Calculated properties

compound & space group & case & method & remark & result & experimental value \\
\hline
Y8As3Te4S & R-3m & - & r2SCAN+SOC & - & electronic DOS in a window of about ±0.4 eV centered on the Fermi energy 0.366 states/eV per atom & - \\
ordered GaTe₀.₂₅Se₀.₂₅S₀.₅ & - & 2D sheet & HSE06 & doubtful & CBM depth below vacuum 3.51 eV & - \\
CaAu₂AgZn₂ (101̄0) surface & No. 164 & 7.7 Å thick layer & PBEsol & - & E_vac − EF 4.49 eV & - \\
In3NPAs & Cm & neutral As interstitial, 36-atom cell & LDA & doubtful: the moment doesn't fit the electron count, so bands are partly filled on this k-mesh & calculated energy gap between occupied and unoccupied states 0.000 eV & - \\
Cu₄MnTe₃Se & No. 8 & - & r2SCAN & - & electronic DOS in a window of about ±0.4 eV centered on the Fermi energy 0.463 states/eV per atom; spin polarisation of the electronic states near the Fermi level 25.79 %; maximum local spin moment 3.994 Bohr magnetons; excess enthalpy over a mechanical mixture of I4̄2m Cu₄MnSe₄ and I4̄2m Cu₄MnTe₄ 4.232 meV per atom & - \\
MnRhCoZn & No. 216 & - & PET-OMat-S (machine-learned potential) & - & bulk modulus K 131 GPa & - \\
Sr₂ZrAlO₆ & No. 139 & nitrogen-on-oxygen substitution (NO), 1 in every 18 substituted & PBEsol & - & substitution energy 5.00 eV & - \\
MoIrCo₃Ni₃ & No. 115 & iron-on-nickel substitution (FeNi) (next to 4 Co, 4 Ir and 4 Ni), 1 in every 12 substituted & r2SCAN & - & electronic DOS in a window of about ±0.4 eV centered on the Fermi energy 0.958 states/eV per atom; spin polarisation of the electronic states near the Fermi level -9.18 %; total spin moment ms of the cell 25.56 Bohr magnetons; maximum local spin moment 2.871 Bohr magnetons & - \\
NiWO4 & P21/c & (001) surface, 7.5 Å film & HSEsol & - & total magnetic moment per atom 0.33 μB per atom & - \\
HgZn₂SeTe₂ & No. 8 & - & BEEF-vdW & - & E_form -0.36 eV atom⁻¹ & - \\
NbMo₄ (101) surface & No. 87 & 8.6 Å thick layer & r2SCAN & - & calculated band gap 0.00 eV & - \\
Nb₂AlC MAX phase & No. 194 & gold-on-niobium substitution (AuNb), 1 in every 16 substituted & PET-OMat-S (machine-learned potential) & - & substitution energy 2.65 eV & - \\
KNa2AsI6 & R3 & neutral K vacancy, 40-atom cell & r2SCAN & - & total spin moment ms of the cell 1 Bohr magnetons; maximum local spin moment 0.092 Bohr magnetons & - \\
magnesium carbonate (MgCO₃) & No. 150 & neutral oxygen vacancy defect (VO) (site 2 of 2), 45-atom supercell, referenced to the pure elements & HSE06 & doubtful: it includes the strain energy of another functional's geometry & energy of formation 5.07 eV & - \\
Rb2CoNi2S4 & Fmmm & neutral H interstitial, 36-atom cell & r2SCAN & - & total spin moment ms of the cell 3 Bohr magnetons; maximum local spin moment 1.071 Bohr magnetons & - \\
Cu2Sb-type manganese aluminum germanide & - & - & mBEEF & - & electronic DOS in a window of about ±0.4 eV centered on the Fermi energy 0.331 states/eV per atom; spin polarisation of the electronic states near the Fermi level 30.89 %; maximum local spin moment 2.509 Bohr magnetons & ordered moment = 1.7 μB (Cu2Sb type, for Mn, M(I) site) \\